Computed values

crystal & theory & remark & activation energy from the adsorbed reactant [eV] & apparent activation barrier, referenced to the gas-phase reactant [eV] \\
\hline
NH$_3$_ads → NH$_2$_ads + H_ads on silicon-terminated CoSi$_2$(111) & RPBE//rev-vdW-DF2 & a stray imaginary mode, so a lower structure may lie near & 1.02 & 0.55 \\